First-principles data

Within r2SCAN, MnGa<sub>4</sub> (space group Im-3m) is found to have a volume scaling exponent of the magnetic moment of 2.42 and a K of 88.6 GPa.

Within r²SCAN+U, Ba<sub>7</sub>Ca<sub>2</sub>Mn<sub>3</sub>V<sub>2</sub>O<sub>20</sub> (space group R-3m) is found to have a band gap pressure coefficient of -16.6 meV/GPa, a computed hydrostatic deformation potential of the gap (dE_g/dlnV) of 1.58 eV, a computed dE_g^dir/d ln V of 1.60 eV, a volume scaling exponent of the magnetic moment of 0.29 and a K of 95.3 GPa.

Sc<sub>2</sub>GeN (space group P6<sub>3</sub>/mmc) was studied in r2SCAN, where its elastic constant C<sub>11</sub> equals 239 GPa, its elastic constant C<sub>12</sub> equals 69.5 GPa, its elastic constant C<sub>13</sub> equals 76.4 GPa, its elastic constant C<sub>33</sub> equals 259 GPa and its elastic constant C<sub>44</sub> equals 92.8 GPa.

Within r2SCAN, Y<sub>3</sub>PuS<sub>6</sub> (space group P2<sub>1</sub>/m) is found to have a heat of formation of -2.3 eV/atom.